r2SCAN+rVV10//rev-vdW-DF2 predicts that cyclo-[CH(SiI3)CHCHCHCH] on Si-terminated CoSi2(111) (remark: the same calculation in rev-vdW-DF2 missed its lab check on binding energies) has a harmonic free energy of adsorption at 10 Pa and 200 °C of 0.27 eV, a harmonic free energy of adsorption at 10 Pa and 300 °C of 0.59 eV and a harmonic free energy of adsorption at 10 Pa and 400 °C of 0.92 eV.